LDA gives MnFeCoNi2 (Pc) (2 + 2 superlattice) a DOS within ~0.4 eV of E_F of 1.476 states/eV per atom, a spin polarization P close to the Fermi level of -14.26 % and a highest spin moment of any atom of 2.720 Bohr magnetons.
PBE predicts that Ba2AgAuBi2 (P-6m2) (1 + 1 superlattice) has a DOS within ~0.4 eV of E_F of 0.110 states/eV per atom, a G_VRH of 21.56 GPa, a Young's modulus (Voigt–Reuss–Hill average) of 54.05 GPa, a Poisson's ratio ν_H in the Hill approximation of 0.254, a polycrystalline P-wave velocity of 2.839 km/s and a S-wave velocity of the polycrystalline material of 1.631 km/s.
rev-vdW-DF2 gives a sheet of InGaS2 (two layers, parallel, S over a hollow) (remark: doubtful) an E_vac − E_CBM of 5.19 eV.
PBE predicts that Pd3CoS2Te2 (P3m1) has a crystal density of 7.873 g/cm^3, an average nearest-neighbor distance of 2.583 Å, a lattice parameter a of 3.854 Å, a unit-cell edge length c of 11.44 Å and an avg. distance from S to its 6 NNs of 2.621 Å.
LDA gives a nanosheet of MoSSe (two layers, turned 180°, S over Mo) an interlayer binding energy of the bilayer of 0.327 J/m2.
PET-MAD-S 1.6 (machine-learned potential) predicts that In2Ga2P2BiSb (P3m1) (2 + 2 superlattice) has a V/N of 28.0 Å^3/atom.
LDA gives Ge4S4Se3Te (P3m1) a DOS within ~0.4 eV of E_F of 0.286 states/eV per atom.
PBEsol gives Cs2CdPbBr3Cl3 (R3m) (1 + 1 superlattice) a crystal density of 4.549 g/cm^3, an average nearest-neighbor distance of 2.906 Å, a lattice parameter a of 7.845 Å, a unit-cell edge length c of 19.14 Å, an avg. distance from Br to its 2 NNs of 2.835 Å and an avg. distance from Cl to its 2 NNs of 2.709 Å.